Formula; Case; Theory; Remark; Result
the reaction Cu(dmap)2* → Cu(CH3N(CH3)CH2C(CH3)O)(dmap)* + H* on Al-terminated θ-CuAl2(001) precovered with 3.8 CH3 per nm²; 1.83 nm² cell, dmap: 1-dimethylamino-2-propoxide; rev-vdW-DF2; "this method missed its lab check on clean surfaces' barriers; the surface itself rearranges; the layer rearranges into a higher form than its reference, and a lower one may exist; the barrier may be too high, as the path starts above the reactants' lowest state; the search may have missed a lower arrangement of the layer"; activation energy from the adsorbed reactant 1.68 eV
the reaction SiH2Br2* → SiH2Br* + Br* on Si-terminated NbSi2(10-12); -; optB88-vdW//rev-vdW-DF2; "the same calculation in rev-vdW-DF2 missed its lab check; it probably has a faster way to split"; "activation energy from the adsorbed reactant 0.17 eV; energy of the activated complex relative to the reactant in the gas phase -0.73 eV"
CH3CNH* → CH2CNH* + H* on Rh(111); -; RPBE//rev-vdW-DF2; -; activation energy from the adsorbed reactant 0.98 eV
TiNI2* → TiNI* + I* on N/Ti-terminated TiN(100); -; r2SCAN+rVV10//rev-vdW-DF2; "the same calculation in rev-vdW-DF2 missed its lab check; the saddle has no imaginary mode on a rigid slab"; activation energy from the adsorbed reactant 1.29 eV